{"compound": "Mn on the Co site at the CSL interface between Si-terminated CoSi2(111) and Ru(0001)", "system": "interfacial solute density of one atom per 0.86 nm², 7:13 surface cells in coincidence at 5.2°, ruthenium layer strained by 2% and 2%", "method": "r2SCAN", "remark": "not checked against measurements; an idealized interface, with no sites tried inside the Ru", "minimum segregation energy over all sites, relative to a substitutional site in bulk CoSi2 (negative if bound) [eV]": -1.07}
{"compound": "B replacing Si at the CoSi2(111)/w-AlN(000-1) coincidence interface (Si-terminated CoSi2, N-terminated AlN)", "system": "1 solute per 1.10 nm², 9:13 surface unit cell match, twist angle 13.9°, AlN strain 0.7% and 0.7%", "method": "r2SCAN", "remark": "not checked against measurements; an idealized interface, with no sites tried inside the AlN; the solute relaxes over 1 Å off that site", "minimum segregation energy over all sites, relative to a substitutional site in bulk CoSi2 (negative if bound) [eV]": -1.69}